Computed values

IrTi (P4/mmm, #123) by r2SCAN meta-GGA (remark: metallic, and in good metals electrons carry most of the heat) -> bulk-to-shear modulus ratio 2.72, longitudinal elastic wave velocity (v_l) 5.23 km s⁻¹, speed of sound (transverse waves) 2.60 km s⁻¹, Debye sound velocity v_D 2.91 km s⁻¹, Debye temperature θ_D 353 K, κ_min 0.96 W m-1 K-1
Ga₂Au₇Ag (I4/mmm, #139) by r2SCAN meta-GGA (remark: metallic, and in good metals electrons carry most of the heat) -> bulk-to-shear modulus ratio 10.4, longitudinal elastic wave velocity (v_l) 3.04 km s⁻¹, speed of sound (transverse waves) 0.89 km s⁻¹, Debye sound velocity v_D 1.01 km s⁻¹, Debye temperature θ_D 114 K, κ_min 0.39 W m-1 K-1
HgAgLiI₄ (I4̄, #82) by r²SCAN+rVV10 -> bulk-to-shear modulus ratio 3.04, longitudinal elastic wave velocity (v_l) 2.12 km s⁻¹, speed of sound (transverse waves) 1.01 km s⁻¹, Debye sound velocity v_D 1.14 km s⁻¹, Debye temperature θ_D 103 K, κ_min 0.21 W m-1 K-1
Cu₂LaCaSi₂ (P3̄m1, #164) by r2SCAN meta-GGA (remark: metallic, and in good metals electrons carry most of the heat) -> bulk-to-shear modulus ratio 1.65, longitudinal elastic wave velocity (v_l) 5.29 km s⁻¹, speed of sound (transverse waves) 3.06 km s⁻¹, Debye sound velocity v_D 3.40 km s⁻¹, Debye temperature θ_D 368 K, κ_min 0.84 W m-1 K-1
HfIrPtZn (I-4m2) by r2SCAN meta-GGA (remark: metallic, and in good metals electrons carry most of the heat) -> bulk-to-shear modulus ratio 2.56, longitudinal elastic wave velocity (v_l) 4.44 km s⁻¹, speed of sound (transverse waves) 2.25 km s⁻¹, Debye sound velocity v_D 2.52 km s⁻¹, Debye temperature θ_D 300 K, κ_min 0.79 W m-1 K-1
CsLiCdP2O7 (Pmc21) by r2SCAN meta-GGA -> bulk-to-shear modulus ratio 2.19, longitudinal elastic wave velocity (v_l) 4.53 km s⁻¹, speed of sound (transverse waves) 2.41 km s⁻¹, Debye sound velocity v_D 2.69 km s⁻¹, Debye temperature θ_D 325 K, κ_min 0.86 W m-1 K-1
Al₈Ir₂Ge (C2/m, #12) by r2SCAN meta-GGA (remark: metallic, and in good metals electrons carry most of the heat) -> bulk-to-shear modulus ratio 1.69, longitudinal elastic wave velocity (v_l) 6.09 km s⁻¹, speed of sound (transverse waves) 3.51 km s⁻¹, Debye sound velocity v_D 3.89 km s⁻¹, Debye temperature θ_D 465 K, κ_min 1.2 W m-1 K-1
CeRhAs (Pnma) by r2SCAN meta-GGA -> bulk-to-shear modulus ratio 3.30, longitudinal elastic wave velocity (v_l) 4.12 km s⁻¹, speed of sound (transverse waves) 1.91 km s⁻¹, Debye sound velocity v_D 2.16 km s⁻¹, Debye temperature θ_D 236 K, κ_min 0.60 W m-1 K-1
Na₂HPO₄·H₂O (P1̄, #2) by r2SCAN meta-GGA -> bulk-to-shear modulus ratio 1.98, longitudinal elastic wave velocity (v_l) 5.53 km s⁻¹, speed of sound (transverse waves) 3.04 km s⁻¹, Debye sound velocity v_D 3.39 km s⁻¹, Debye temperature θ_D 469 K, κ_min 1.4 W m-1 K-1
YSc2Au (Immm) by r2SCAN meta-GGA (remark: metallic, and in good metals electrons carry most of the heat) -> bulk-to-shear modulus ratio 1.67, longitudinal elastic wave velocity (v_l) 4.31 km s⁻¹, speed of sound (transverse waves) 2.49 km s⁻¹, Debye sound velocity v_D 2.76 km s⁻¹, Debye temperature θ_D 284 K, κ_min 0.62 W m-1 K-1
Ga₈FeTb₂ (P4/mmm, #123) by r2SCAN meta-GGA (remark: metallic, and in good metals electrons carry most of the heat) -> bulk-to-shear modulus ratio 1.50, longitudinal elastic wave velocity (v_l) 4.38 km s⁻¹, speed of sound (transverse waves) 2.61 km s⁻¹, Debye sound velocity v_D 2.89 km s⁻¹, Debye temperature θ_D 328 K, κ_min 0.78 W m-1 K-1
BaBi₆O₂₀As₄ (P1̄, #2) by r2SCAN meta-GGA -> bulk-to-shear modulus ratio 1.80, longitudinal elastic wave velocity (v_l) 3.62 km s⁻¹, speed of sound (transverse waves) 2.04 km s⁻¹, Debye sound velocity v_D 2.27 km s⁻¹, Debye temperature θ_D 274 K, κ_min 0.71 W m-1 K-1
La3Mg7Ag4 (C2/m) by r2SCAN meta-GGA (remark: metallic, and in good metals electrons carry most of the heat) -> bulk-to-shear modulus ratio 3.57, longitudinal elastic wave velocity (v_l) 3.69 km s⁻¹, speed of sound (transverse waves) 1.67 km s⁻¹, Debye sound velocity v_D 1.88 km s⁻¹, Debye temperature θ_D 193 K, κ_min 0.46 W m-1 K-1
Sn₂La₃O (Pnma, #62) by r2SCAN meta-GGA (remark: metallic, and in good metals electrons carry most of the heat) -> bulk-to-shear modulus ratio 2.04, longitudinal elastic wave velocity (v_l) 3.80 km s⁻¹, speed of sound (transverse waves) 2.07 km s⁻¹, Debye sound velocity v_D 2.31 km s⁻¹, Debye temperature θ_D 219 K, κ_min 0.45 W m-1 K-1
PdCoNb₂ (P4/mmm, #123) by r2SCAN meta-GGA (remark: metallic, and in good metals electrons carry most of the heat) -> bulk-to-shear modulus ratio 2.80, longitudinal elastic wave velocity (v_l) 5.45 km s⁻¹, speed of sound (transverse waves) 2.68 km s⁻¹, Debye sound velocity v_D 3.01 km s⁻¹, Debye temperature θ_D 361 K, κ_min 0.98 W m-1 K-1
CaGaAl2 (Pnma) by r2SCAN meta-GGA (remark: metallic, and in good metals electrons carry most of the heat) -> bulk-to-shear modulus ratio 1.49, longitudinal elastic wave velocity (v_l) 5.90 km s⁻¹, speed of sound (transverse waves) 3.51 km s⁻¹, Debye sound velocity v_D 3.89 km s⁻¹, Debye temperature θ_D 414 K, κ_min 0.92 W m-1 K-1